DFT results

Ge3Si6C5 in R3m, at 2 GPa
functional: GFN1-xTB (tight binding)
remark: doubtful: it relaxed to a cell whose proportions differ from the given one's by over 8%
density of states within about 0.4 eV of the Fermi level: 0.295 states/eV per atom